First-principles data

AlN(10-10) with coadsorbed NH2 and H, one on each first-layer Al and N atom, respectively, Al atom (bonded to 3 Cl, and to 2 N of the surface) of intact adsorbed AlCl3, adsorption density 1.08 nm⁻² by HSE06 ΔSCF on r2SCAN+rVV10 geometries (remark: its lab check passed, but had no case like this) => Al 2p3/2 CLS relative to the substrate component 1.02 eV